Calculated properties

formula; case; theory; remark; transition-state energy relative to that on the clean surface, both referenced to the gas phase [eV]
reaction Ru(Me-amd)2(CO)2* → Ru(CH3NC(CH3)NCH2)(Me-amd)(CO)2* + H* on Ru(10-15) precovered with 5.9 Al per nm²; 1.69 nm² cell, Me-amd: N,N'-dimethylacetamidinate; RPBE//rev-vdW-DF2; it binds differently on the clean surface; 0.75
reaction MoO2(acac)2* + O* → MoO2(CH3C(O)CC(CH3)O)(acac)* + OH* on Mo(110) precovered with 9.1 O per nm²; 1.75 nm² cell, acac: acetylacetonate; rev-vdW-DF2; "this method missed its lab check on clean surfaces' barriers; the clean surface's cell may differ in width"; 1.86
H₂O* → OH* + H* on EtCp-precovered Ir(111) (1.9 EtCp/nm²); 1.61 nm² of surface per periodic cell; optB88-vdW//rev-vdW-DF2; "the same calculation in rev-vdW-DF2 missed its lab check on clean surfaces' barriers; it binds differently on the clean surface; the clean surface's cell may differ in width"; -0.06